We ran BEEF-vdW on ordered LaYP0.5Sb0.5Bi (P2/m, #10) and found that its E_form is -1.11 eV/atom.